| Crystal | Space group | Case | Functional | Remark | Result |
|---|---|---|---|---|---|
| Au5Mn2 | C2/m, #12 | - | PBEsol | - | Drude plasma frequency for carriers of each spin separately 2.9 eV; per-spin electronic density of states D(E_F) 0.15 per eV per atom; electron–phonon coupling constant λ for each spin channel 0.16; electron–phonon transport coupling constant λ_tr for carriers of either spin 0.16 |
| C2H9FeNO7P2 | P-1, #2 | - | r2SCAN+U+rVV10 | without LO-TO splitting | maximum zone-center phonon frequency (no LO-TO splitting) 3511 cm-1 |
| K5O4Sc | Pmmn, #59 | evaluated at temperature T = 300 K | r2SCAN | - | 50% thermal conductivity accumulation frequency 45 cm-1; 90% thermal conductivity accumulation frequency 139 cm-1 |
| CuScZrSe4 | Imma | electrons | HSE06 + SOC | - | Seebeck coefficient α for a doping density of 1e+18/cm³ at 300 K -304 μV K⁻¹; Seebeck coefficient α for a doping density of 1e+19/cm³ at 300 K -130 μV K⁻¹; Seebeck coefficient α for a doping density of 1e+20/cm³ at 300 K -47 μV K⁻¹ |
| Ca5MgSe6 | C2/m, #12 | evaluated at temperature T = 600 K | r2SCAN+rVV10 | - | median phonon MFP for thermal transport 18 nm; median speed of heat-carrying phonons 2.6 km/s; median relaxation time τ of the heat carriers 6.9 ps |
| YAg2 | I4/mmm | - | r2SCAN | - | maximum phonon frequency 182 cm-1; first moment of the normalized phonon density of states 107 cm-1; Debye temperature from the mean phonon frequency 205 K; maximum phonon gap 0 cm-1; energy of zero-point lattice vibrations 19.9 meV/atom; specific isochoric heat capacity c_v at T = 298 K 0.240 kJ/(kg K) |
| GeSi7 | P-43m, #215 | - | HSE06 + SOC | - | Seebeck coefficient α at 600 K without doping 182 μV K⁻¹; Seebeck coefficient α at 900 K without doping 141 μV K⁻¹ |
| F3Ni | R-3, #148 | - | r2SCAN+U | without LO-TO splitting | maximum zone-center phonon frequency (no LO-TO splitting) 620 cm-1 |